PBE+D3(BJ) predicts that CaBrCl (P2/m) (+2.4% equibiaxial strain in (001)) has an average electron effective mass of 0.80 m_0.

LDA gives GaY2BN4 (Pmm2) an average electron effective mass of 0.19 m_0.

PBE predicts that Ba3Pb3Nb4S16 (C2/m) has an average electron effective mass of 0.91 m_0.

PBEsol predicts that BeLi₂SiO₄ (C222₁) (-0.5% equibiaxial strain in (001)) has an average electron effective mass of 0.56 m_0.

rSCAN predicts that HfGe₂Si₃N₈ (C2) (-3% equibiaxial strain in (001)) has an average electron effective mass of 0.47 m_0.

PBE+D3(BJ) predicts that ordered In₀.₂₅Ga₀.₇₅Te (P3m1) (remark: doubtful: the gap is so narrow that the bands may be inverted) has an average electron effective mass of 0.35 m_0.

PBEsol gives PdFeAs₂Se₂ (P2₁) (remark: doubtful: the gap is so narrow that the bands may be inverted) an average electron effective mass of 0.31 m_0.

vdW-DF2 gives TiHfSnPbO₆ (F4̄3m) (remark: doubtful) an average electron effective mass of 0.79 m_0.

optB88-vdW gives TiO2 (P42/nmc) an average electron effective mass of 0.75 m_0. In the lab, TiO2 (anatase, I41/amd) shows an electron mass of 1 m_e (approximate).

r2SCAN gives In2GaAlS6 (P-6m2) (at 0.5 GPa) an average electron effective mass of 0.15 m_0.

PBEsol gives ordered Na₀.₅Li₀.₅MnO₂ (P2) an average electron effective mass of 1.63 m_0.

PBEsol predicts that TiBaS₂H₂ (Pmm2) (cell parameters taken from BaTiSe₂H₂) has an average electron effective mass of 0.89 m_0.

rev-vdW-DF2 gives ordered PbZr₀.₅Ti₀.₅O₃ (P4mm) (remark: doubtful) an average electron effective mass of 0.89 m_0.

PBE gives AlInO₃ (R3c) (cell parameters taken from ScAlO₃) an average electron effective mass of 0.30 m_0.

SCAN predicts that Mg₃S₂Se (P6̄m2) has an average electron effective mass of 0.53 m_0.

optB88-vdW gives B₂NP (P6̄m2) an average electron effective mass of 0.29 m_0.

rSCAN predicts that AlGa₂PSb₂ (Imm2) has an average electron effective mass of 0.06 m_0.

PBE predicts that NbLi₂SbO₆ (R3̄) has an average electron effective mass of 0.70 m_0.

r2SCAN gives Hf₂SnBa₃O₉ (P4/mmm) an average electron effective mass of 0.45 m_0.

PBEsol gives a sheet of WS₂ an average electron effective mass of 0.30 m_0.

PBEsol predicts that ZnCd₆S₇ (Cm) has an average electron effective mass of 0.12 m_0.

GLLB-SC gives 2H-MoTe₂ (P6₃/mmc) an average electron effective mass of 0.49 m_0.

r2SCAN+D3(BJ) gives TiCl₄ (P2/c) (cell parameters taken from HfCl₄) (remark: doubtful) an average electron effective mass of 5.46 m_0.

PBEsol gives GaB₂N₂P (P3m1) an average electron effective mass of 0.40 m_0.